First-principles data

Q: What does r2SCAN+D4 give for TaIBr4 in C2/m, no. 12?
A: The heat of formation is -0.96 eV/atom.

Q: What does DFT (PBE) give for PtTh in Pnma, no. 62?
A: The V/N is 24.7 Å³/atom.

Task: estimate the r2SCAN+rVV10 result for BeAlReO6 in P-421m.
Answer: net magnetization 0.00 Bohr magnetons per atom

Task: estimate the DFT (r2SCAN) result for CdPbTeO6 in P312, no. 149.
Answer: calculated band gap 1.20 eV